r²SCAN ΔSCF on r²SCAN+rVV10 geometries predicts that an O atom (in C2F3O2; bonded to C, and to Si of the surface; one of 2 alike) of reacted CF3COOH (split into C2F3O2 (on Si) and H (on Si)) on Si(100)-p(2×2) (clean, buckled dimers) (coverage 0.85 per nm²) (remark: other products may be lower) has a core-level O 1s binding energy (from the vacuum level of the adsorbate-free surface, calibrated to one measured line) of 536.29 eV.
PBE0-D3(BJ)/SMD//B3LYP-D4 gives the aqueous wet-etch step in which water, with help from H3PO4, breaks the Si-O bond of the low-k OSG model Si(CH3)2(OH)-OSi(OH)3 (3 further explicit waters, etchant at 1 mol/L, associative path) (remark: this method missed its lab check; the change with temperature is unreliable) a log10 of the Eyring rate per bond in s⁻¹ (80 °C, 1 mol/L of etchant) of -4.2 and a log10 of the Eyring rate per bond in s⁻¹ (160 °C, 1 mol/L of etchant) of -3.0.